Y2Ir3PdGe4 (space group P-4m2) was studied in r²SCAN, where its K0 equals 161 GPa.